Compound  Symmetry  System  Functional  Mean atomic volume [Å^3/atom]
rhombohedral ScAl₂GaO₆  R3, rhombohedral  -  r2SCAN  9.6
tetragonal KLaTi₂O₆  P4/mmm, tetragonal  +1.5% uniaxial deformation along [100]  PET-OMat-S (machine-learned potential)  12.3
rhombohedral InGaPAs  R3m, rhombohedral  -0.75% uniaxial deformation along [0001]  GFN1-xTB (tight binding)  24.3
Ge2HfTiO6  Fm-3m  -  SevenNet-0 (machine-learned potential)  12.6
Y2FeAlO6  Fm-3m  at 5 GPa  SevenNet-l3i5 (machine-learned potential)  10.6
PtPdGa2  P4/mmm  -  PBE  15.5
monoclinic HfGeSiO₆  P2, monoclinic  -  PBEsol  18.0
orthorhombic GeSi₃O₈  Pmmm, orthorhombic  (001)-plane biaxial strain: +0.8%  PET-OMAD-S+D3(BJ) (machine-learned potential)  8.3
rhombohedral InGaP₂  R3m, rhombohedral  (0001)-plane biaxial strain: +2%  PBE  24.4
Ga2Al2N3P  P3m1  -  PBE  13.2
CdZn3O4  P3m1  +0.75% biaxial strain in the (0001) plane  MACE-MPA-0 (machine-learned potential)  13.6
tetragonal Mn₂Ir₅AlB₂  P4/mbm, tetragonal  -  PBE  12.9